{"compound": "bare Ir(111)", "system": "surface Ir atom (bonded to 9 Ir, and to O of the adsorbate; 0.1 Å above the adsorbate-free surface's top heavy atom) beside intact adsorbed acetic acid, coverage 0.98 per nm²", "method": "r2SCAN ΔSCF on r2SCAN+rVV10 geometries", "Ir 4f7/2 XPS peak position on a Fermi-referenced binding-energy scale calibrated with one measured line [eV]": 60.70, "XPS chemical shift of Ir 4f7/2 from the substrate component [eV]": -0.11, "Ir 4f7/2 CLS in the initial-state approximation, relative to the substrate peak [eV]": -0.14, "Ir 4f7/2 final-state shift vs. the substrate line [eV]": 0.03}